crystal  symmetry  system  method  remark  result
tetragonal Ba₂InO₃F  P4/nmm  n-type carriers  HSE06 with spin–orbit coupling  -  Seebeck coefficient α for a doping density of 1e+18/cm³ at 300 K -374 μV K⁻¹; Seebeck coefficient α for a doping density of 1e+19/cm³ at 300 K -187 μV K⁻¹; Seebeck coefficient α for a doping density of 1e+20/cm³ at 300 K -57 μV K⁻¹
tetragonal Ca₃BN₃  P4/mmm  -  r2SCAN with spin–orbit coupling  The undoped crystal's own electrons and holes change the coefficient by 10 μV/K or more up to 10¹⁸ per cm³ at 900 K, and the second set's often at heavier doping and lower temperature too. Those values hang on the gap, and on giving electrons and holes the same relaxation time. r2SCAN usually makes a gap too narrow. HSE06 gives these bands a gap of 1.32 eV  thermopower of the undoped material at 600 K assuming DOS-proportional scattering -696 μV K⁻¹; thermopower of the undoped material at 900 K assuming DOS-proportional scattering -453 μV K⁻¹
cubic perovskite CsHgF₃  -  -  DFT-r2SCAN  -  static k value 12
luzonite-type InGa3P4  P-43m  electrons  HSE06 with spin–orbit coupling  -  largest ratio of power factor to scattering time at 300 K 22 ×10¹⁰ W/(m K² s); largest ratio of power factor to scattering time at 600 K 68 ×10¹⁰ W/(m K² s); largest ratio of power factor to scattering time at 900 K 130 ×10¹⁰ W/(m K² s)